Calculated properties

Compound	Case	Method	Remark	Result
gas-phase ligand-exchange reaction WOCl4 + Ga(CH3)3 → WO(CH3)Cl3 + Ga(CH3)2Cl	-	ωB97X-D3(BJ)	-	change in entropy from reactants to products at 298 K and 1 bar 11.0 J/(mol K); ZPE contribution to the enthalpy of reaction 4.1 kJ/mol
the gas-phase abstraction Ga(C2H5)3 + CF3 → Ga(C2H4)(C2H5)2 + CHF3	-	ωB97X-D3(BJ)	-	change in entropy from reactants to products at 298 K and 1 bar -7.2 J/(mol K); ZPE contribution to the enthalpy of reaction 3.0 kJ/mol
gas-phase protolysis Ru(CH3)Cp(CO)2 + HCl → Ru(CH3)Cl(CO)2 + CpH	-	ωB97X-D3(BJ)	-	change in entropy from reactants to products at 298 K and 1 bar 56.8 J/(mol K); ZPE contribution to the enthalpy of reaction 5.5 kJ/mol
gas-phase proton-transfer reaction ZnH(C2H5) + H2 → ZnH2 + C2H6	-	ωB97X-D3(BJ)	-	change in entropy from reactants to products at 298 K and 1 bar 0.5 J/(mol K); ZPE contribution to the enthalpy of reaction 15.1 kJ/mol
the gas-phase reaction MoCp2 + Si(OH)(OSiH3)3 → MoH(OSi(OSiH3)3)Cp2	second reactant: a molecular model of a lone silanol; surface modeled: silica	ωB97X-D3(BJ)	-	change in entropy from reactants to products at 298 K and 1 bar -242.6 J/(mol K); ZPE contribution to the enthalpy of reaction 11.2 kJ/mol
the gas-phase abstraction WH2Cp2 + CF3 → WHCp2 + CHF3	-	ωB97X-D3(BJ)	-	change in entropy from reactants to products at 298 K and 1 bar 5.4 J/(mol K); ZPE contribution to the enthalpy of reaction 8.7 kJ/mol
gas-phase proton-transfer reaction YCl3 + HCOOH → Y(HCOO)Cl2 + HCl	-	ωB97X-D3(BJ)	-	change in entropy from reactants to products at 298 K and 1 bar -23.9 J/(mol K); ZPE contribution to the enthalpy of reaction -11.3 kJ/mol
gas-phase ligand-exchange reaction TaH2Cl3 + AlH3 → TaH3Cl2 + AlH2Cl	-	ωB97X-D3(BJ)	-	change in entropy from reactants to products at 298 K and 1 bar 21.5 J/(mol K); ZPE contribution to the enthalpy of reaction 1.7 kJ/mol
gas-phase proton-transfer reaction In(NH2)Cl2 + NH3 → In(NH2)2Cl + HCl	-	ωB97X-D3(BJ)	-	change in entropy from reactants to products at 298 K and 1 bar -1.5 J/(mol K); ZPE contribution to the enthalpy of reaction -9.6 kJ/mol
the gas-phase protolysis WH2(CH3)4 + H2 → WH3(CH3)3 + CH4	-	ωB97X-D3(BJ)	-	change in entropy from reactants to products at 298 K and 1 bar 14.3 J/(mol K); ZPE contribution to the enthalpy of reaction 15.2 kJ/mol
gas-phase reaction Zr(N(CH3)2)4 + Si(NH2)4 → Zr(N(CH3)2)3(NH2) + Si(NH2)3(N(CH3)2)	second reactant: a molecular model of an amino group; surface modeled: silicon nitride	ωB97X-D3(BJ)	-	change in entropy from reactants to products at 298 K and 1 bar 27.3 J/(mol K); ZPE contribution to the enthalpy of reaction -0.8 kJ/mol
the gas-phase protolysis WF6 + PH3 → W(PH2)F5 + HF	-	ωB97X-D3(BJ)	-	change in entropy from reactants to products at 298 K and 1 bar 21.9 J/(mol K); ZPE contribution to the enthalpy of reaction 1.9 kJ/mol
gas-phase ligand-exchange reaction IrCl(CO)3 + Al(C2H5)3 → Ir(C2H5)(CO)3 + Al(C2H5)2Cl	-	ωB97X-D3(BJ)	-	change in entropy from reactants to products at 298 K and 1 bar 11.5 J/(mol K); ZPE contribution to the enthalpy of reaction 3.8 kJ/mol
gas-phase abstraction Ru(η4-C4H6)(η6-C6H5Et) + F → Ru(cyclo[C(CHCH3)CHCHCHCHCH])(CH2CHCHCH2) + HF	PhEt: ethylbenzene	ωB97X-D3(BJ)	-	change in entropy from reactants to products at 298 K and 1 bar 21.2 J/(mol K); ZPE contribution to the enthalpy of reaction -12.6 kJ/mol
gas-phase proton-transfer reaction Ta(OH)I4 + H2O → Ta(OH)2I3 + HI	-	ωB97X-D3(BJ)	-	change in entropy from reactants to products at 298 K and 1 bar -8.1 J/(mol K); ZPE contribution to the enthalpy of reaction -6.9 kJ/mol
the gas-phase ligand exchange NbCl5 + Ga(CH3)3 → Nb(CH3)Cl4 + Ga(CH3)2Cl	-	ωB97X-D3(BJ)	-	change in entropy from reactants to products at 298 K and 1 bar 15.0 J/(mol K); ZPE contribution to the enthalpy of reaction 2.1 kJ/mol
gas-phase ligand-exchange reaction WH3(O)F + BH3 → WH4(O) + BH2F	-	ωB97X-D3(BJ)	-	change in entropy from reactants to products at 298 K and 1 bar 18.1 J/(mol K); ZPE contribution to the enthalpy of reaction -1.1 kJ/mol
the gas-phase abstraction Ni(Me-amd)2 + H → Ni(CH3NC(CH3)NCH2)(Me-amd) + H2	Me-amd: N,N'-dimethylacetamidinate	ωB97X-D3(BJ)	spin-contaminated	change in entropy from reactants to products at 298 K and 1 bar 30.8 J/(mol K); ZPE contribution to the enthalpy of reaction -7.8 kJ/mol
gas-phase ligand-exchange reaction PtF6 + AlI3 → PtF5I + AlFI2	-	ωB97X-D3(BJ)	-	change in entropy from reactants to products at 298 K and 1 bar 34.4 J/(mol K); ZPE contribution to the enthalpy of reaction -2.4 kJ/mol
gas-phase proton-transfer reaction MoOCl2I2 + HI → MoOClI3 + HCl	-	ωB97X-D3(BJ)	-	change in entropy from reactants to products at 298 K and 1 bar -13.8 J/(mol K); ZPE contribution to the enthalpy of reaction 3.0 kJ/mol
gas-phase abstraction from CrO2Cl2 by SiCl3 to form CrO2Cl and SiCl4	-	ωB97X-D3(BJ)	-	change in entropy from reactants to products at 298 K and 1 bar 1.6 J/(mol K); ZPE contribution to the enthalpy of reaction -1.9 kJ/mol
gas-phase ligand-exchange reaction SnCl2 + SiH(CH3)3 → SnHCl + SiCl(CH3)3	-	ωB97X-D3(BJ)	-	change in entropy from reactants to products at 298 K and 1 bar -0.2 J/(mol K); ZPE contribution to the enthalpy of reaction -5.4 kJ/mol
gas-phase abstraction from SiCl(CH3)3 by GeH3 to form Si(CH3)3 and GeH3Cl	-	ωB97X-D3(BJ)	-	change in entropy from reactants to products at 298 K and 1 bar 8.9 J/(mol K); ZPE contribution to the enthalpy of reaction 4.5 kJ/mol
gas-phase ligand-exchange reaction RuF5 + Zn(C2H5)2 → Ru(C2H5)F4 + Zn(C2H5)F	-	ωB97X-D3(BJ)	-	change in entropy from reactants to products at 298 K and 1 bar 10.4 J/(mol K)
gas-phase ligand-exchange reaction ScHCl2 + SiH4 → ScH2Cl + SiH3Cl	-	ωB97X-D3(BJ)	-	change in entropy from reactants to products at 298 K and 1 bar 11.4 J/(mol K); ZPE contribution to the enthalpy of reaction -4.0 kJ/mol
the gas-phase abstraction Ru(EtCp)(dmpd) + F → Ru(cyclo[C(CHCH3)CHCHCHCH])(dmpd) + HF	dmpd: 2,4-dimethylpentadienyl	ωB97X-D3(BJ)	-	change in entropy from reactants to products at 298 K and 1 bar 33.2 J/(mol K); ZPE contribution to the enthalpy of reaction -14.0 kJ/mol
RhCl3 + GeH2 → Rh(GeH2Cl)Cl2 (insertion, gas phase)	-	ωB97X-D3(BJ)	a ground state's spin is unsure	change in entropy from reactants to products at 298 K and 1 bar -130.7 J/(mol K); ZPE contribution to the enthalpy of reaction 15.0 kJ/mol
gas-phase ligand-exchange reaction Hf(CH3)I3 + Al(CH3)3 → Hf(CH3)2I2 + Al(CH3)2I	-	ωB97X-D3(BJ)	-	change in entropy from reactants to products at 298 K and 1 bar 21.7 J/(mol K); ZPE contribution to the enthalpy of reaction -1.6 kJ/mol
the gas-phase abstraction Mo(N(CH3)2)4 + CH3 → Mo(CH3NCH2)(N(CH3)2)3 + CH4	-	ωB97X-D3(BJ)	-	change in entropy from reactants to products at 298 K and 1 bar -1.3 J/(mol K); ZPE contribution to the enthalpy of reaction 10.7 kJ/mol
gas-phase ligand-exchange reaction WH2F4 + BH3 → WH3F3 + BH2F	-	ωB97X-D3(BJ)	-	change in entropy from reactants to products at 298 K and 1 bar 28.4 J/(mol K); ZPE contribution to the enthalpy of reaction 1.0 kJ/mol
the gas-phase protolysis SnCl4 + CH3CH2OH → Sn(CH3CH2O)Cl3 + HCl	-	ωB97X-D3(BJ)	-	change in entropy from reactants to products at 298 K and 1 bar -5.9 J/(mol K); ZPE contribution to the enthalpy of reaction -10.3 kJ/mol
the gas-phase abstraction Ru(MeCp)2 + NH2 → Ru(cyclo[C(CH2)CHCHCHCH])(MeCp) + NH3	-	ωB97X-D3(BJ)	-	change in entropy from reactants to products at 298 K and 1 bar 6.2 J/(mol K); ZPE contribution to the enthalpy of reaction 3.4 kJ/mol